Task: estimate the optB88-vdW result for monoclinic NbMo3C2N2 (Pm) ((010) biaxial strain, ε = -1.6%).
Answer: mean density of states in a window of roughly ±0.2 eV centred on E_F 0.284 states/eV per atom

Task: estimate the DFT-PBEsol result for monoclinic ZrW2TiSi4 (Pm) ((001) biaxial strain, ε = +0.75%).
Answer: mean density of states in a window of roughly ±0.2 eV centred on E_F 0.657 states/eV per atom

Q: What does DFT-r2SCAN give for tetragonal Mn2FeNi (P4mm) ([100] axis strained uniaxially by +4.5%)?
A: The mean density of states in a window of roughly ±0.2 eV centred on E_F is 1.123 states/eV per atom, the average band velocity magnitude at E_F is 2.374 10⁵ m/s, the DOS spin polarization near E_F is 6.95 % and the highest spin magnetic moment among all atomic sites is 3.177 μ_B.

Task: estimate the DFT-r2SCAN result for hexagonal NbN (P6_3mc).
Answer: mean density of states in a window of roughly ±0.2 eV centred on E_F 0.265 states/eV per atom and average band velocity magnitude at E_F 3.305 10⁵ m/s

Q: What does rVV10 give for hexagonal InPS2 (P-6m2)?
A: The mean density of states in a window of roughly ±0.2 eV centred on E_F is 0.383 states/eV per atom and the average band velocity magnitude at E_F is 4.977 10⁵ m/s.

Q: What does DFT-PBE give for orthorhombic NbCrN2 (Pmm2) ([001] axis strained uniaxially by +2.4%)?
A: The mean density of states in a window of roughly ±0.2 eV centred on E_F is 0.485 states/eV per atom, the average band velocity magnitude at E_F is 2.535 10⁵ m/s, the E_strain is 9.304 meV/atom and the σ (uniaxial, tension positive) is 12.53 GPa.

Task: estimate the DFT (LDA) result for TaSeTe (P-6m2).
Answer: mean density of states in a window of roughly ±0.2 eV centred on E_F 1.036 states/eV per atom

Task: estimate the DFT-r2SCAN result for WN (P63mc).
Answer: mean density of states in a window of roughly ±0.2 eV centred on E_F 0.648 states/eV per atom and average band velocity magnitude at E_F 4.145 10⁵ m/s

Q: What does vdW-DF2 give for trigonal WNb2C3 (P-3m1)?
A: The mean density of states in a window of roughly ±0.2 eV centred on E_F is 0.425 states/eV per atom.

Task: estimate the DFT (LDA) result for an isolated sheet of WReS3Se.
Answer: mean density of states in a window of roughly ±0.2 eV centred on E_F 0.541 states/eV per atom

Q: What does WC give for tetragonal Li2PbNP (P4/mmm)?
A: The mean density of states in a window of roughly ±0.2 eV centred on E_F is 0.527 states/eV per atom.

Q: What does AM05 give for PdSi (P213) (on the lattice of CoSi)?
A: The mean density of states in a window of roughly ±0.2 eV centred on E_F is 0.304 states/eV per atom.

Task: estimate the optB88-vdW result for Ti3TaSi4 (Pmmm) (-3.6% uniaxial strain along [001]).
Answer: mean density of states in a window of roughly ±0.2 eV centred on E_F 0.582 states/eV per atom

Q: What does DFT-r2SCAN give for rhombohedral GeSb2Te4 (R-3m) ([1-100] axis strained uniaxially by -1.5%)?
A: The mean density of states in a window of roughly ±0.2 eV centred on E_F is 0.312 states/eV per atom.

Q: What does revTPSS give for tetragonal ZrNbO4 (P-4m2) ((001) biaxial strain, ε = +0.75%) (remark: doubtful: the average over energy may be far from the value at the Fermi level itself, and can even change the other way)?
A: The mean density of states in a window of roughly ±0.2 eV centred on E_F is 0.633 states/eV per atom.

Q: What does DFT-PBEsol give for CuSnF6 (R-3)?
A: The mean density of states in a window of roughly ±0.2 eV centred on E_F is 0.523 states/eV per atom, the DOS spin polarization near E_F is -100 % and the highest spin magnetic moment among all atomic sites is 0.773 μ_B.

Task: estimate the WC result for tetragonal RuNiGe2 (P4/mmm) ((001) biaxial strain, ε = +3%).
Answer: mean density of states in a window of roughly ±0.2 eV centred on E_F 0.618 states/eV per atom, E_strain 15.21 meV/atom and average in-plane normal stress (+ tensile, − compressive) 6.253 GPa

Q: What does DFT-PBE give for hexagonal PtSi (P6_3mc)?
A: The mean density of states in a window of roughly ±0.2 eV centred on E_F is 0.319 states/eV per atom and the average band velocity magnitude at E_F is 9.350 10⁵ m/s.

Task: estimate the DFT-r2SCAN result for trigonal KLaH2 (P-3m1) (remark: doubtful).
Answer: mean density of states in a window of roughly ±0.2 eV centred on E_F 0.202 states/eV per atom

Q: What does rVV10 give for trigonal Ge2V2Te5 (P-3m1)?
A: The mean density of states in a window of roughly ±0.2 eV centred on E_F is 0.832 states/eV per atom, the DOS spin polarization near E_F is 94.90 % and the highest spin magnetic moment among all atomic sites is 2.030 μ_B.

Task: estimate the LDA (VWN) result for hexagonal CrNbSe4 (P-6m2) (remark: doubtful).
Answer: mean density of states in a window of roughly ±0.2 eV centred on E_F 0.515 states/eV per atom

Task: estimate the DFT-r2SCAN result for TiRu3Al6 (Amm2) (at 20 GPa).
Answer: mean density of states in a window of roughly ±0.2 eV centred on E_F 0.315 states/eV per atom

Task: estimate the rSCAN result for monoclinic HfPtTe4 (P2/m).
Answer: mean density of states in a window of roughly ±0.2 eV centred on E_F 0.290 states/eV per atom

Task: estimate the BLYP result for orthorhombic Re3B (Cmcm) ([100] axis strained uniaxially by -0.5%).
Answer: mean density of states in a window of roughly ±0.2 eV centred on E_F 0.546 states/eV per atom

Q: What does DFT-PBEsol give for alpha-Zr (P63/mmc) (+1.12% shear strain between [0001] and [1-100])?
A: The mean density of states in a window of roughly ±0.2 eV centred on E_F is 1.016 states/eV per atom, the average band velocity magnitude at E_F is 3.326 10⁵ m/s, the E_strain is 0.209 meV/atom and the σ_shear is 0.261 GPa.

Q: What does DFT-r2SCAN give for trigonal Ag2PdSn (P3m1) (remark: doubtful)?
A: The mean density of states in a window of roughly ±0.2 eV centred on E_F is 0.359 states/eV per atom.

Task: estimate the rVV10 result for CuSb2GaTe5 (P3m1).
Answer: mean density of states in a window of roughly ±0.2 eV centred on E_F 0.392 states/eV per atom

Q: What does DFT-r2SCAN give for hexagonal Mn2P (P-62m) (treated as non-magnetic) (remark: doubtful: the average over energy may be far from the value at the Fermi level itself, and can even change the other way)?
A: The mean density of states in a window of roughly ±0.2 eV centred on E_F is 0.971 states/eV per atom.

Task: estimate the BLYP result for hexagonal ZrRuC (P-62m) ((11-20) in-plane biaxial strain of +2.4%, no out-of-plane cell relaxation).
Answer: mean density of states in a window of roughly ±0.2 eV centred on E_F 0.502 states/eV per atom, E_strain 22.69 meV/atom and average in-plane normal stress (+ tensile, − compressive) 10.57 GPa

Task: estimate the MS2 result for monoclinic Mo2Ti2CN (Pm).
Answer: mean density of states in a window of roughly ±0.2 eV centred on E_F 0.556 states/eV per atom

Q: What does DFT-PBEsol give for cubic AlCu (Pm-3m)?
A: The mean density of states in a window of roughly ±0.2 eV centred on E_F is 0.317 states/eV per atom and the average band velocity magnitude at E_F is 8.902 10⁵ m/s.

Task: estimate the DFT-r2SCAN result for tetragonal Ag2In2AsF (P4mm) (pressure: 10 GPa).
Answer: mean density of states in a window of roughly ±0.2 eV centred on E_F 0.251 states/eV per atom